## RuNi in R3̄m, -0.8% (0001) biaxial strain
PW91 results
volume: 12 Å³/atom

## NiHfO₃ in R3c, keeping the NiTiO₃ lattice
DFT (PBEsol) results
maximum local spin moment: 1.289 μ_B